Simulation summary

crystal & space group & case & method & remark & result \\
\hline
trigonal Hf₁₂NiPd₁₁Ga₁₂ intermetallic & #143 & - & HSE & - & density of states within about 0.4 eV of the Fermi energy 0.257 states/eV per atom \\
TiNiAl2 & P4/mmm & neutral Ti-on-Al antisite, 32-atom cell & r²SCAN & - & average displacement of first-nearest-neighbor atoms away from the defect site 0.005 Å; max. displacement of host atoms 0.020 Å \\
Ru3CuAl4 & Pmmm & Zn substituting for Al (next to 6 Al and 8 Ru), 1 in 16 & HSE & - & energy of substitution 1.9 eV \\
monoclinic RuCo₂Ni₂Al₅ intermetallic & #8 & - & HSE & doubtful: it includes the strain energy of another functional's geometry & heat of formation -0.7 eV atom⁻¹ \\